Calculated properties

* InWTi2 [P4/mmm, #123]: r²SCAN small-sphere absorption in water over the 400–700 nm range 10 μm²/μm³, small-sphere absorption in water over the 700–1350 nm range 3.9 μm²/μm³
* TcSrPH [P4/nmm, #129]: r²SCAN small-sphere absorption in water over the 400–700 nm range 15 μm²/μm³, small-sphere absorption in water over the 700–1350 nm range 9.0 μm²/μm³
* Ga8Ir3Ho3 [Immm, #71]: r²SCAN small-sphere absorption in water over the 400–700 nm range 12 μm²/μm³, small-sphere absorption in water over the 700–1350 nm range 5.6 μm²/μm³
* ZnBa3Si3 [Imm2, #44]: r²SCAN small-sphere absorption in water over the 400–700 nm range 13 μm²/μm³, small-sphere absorption in water over the 700–1350 nm range 5.3 μm²/μm³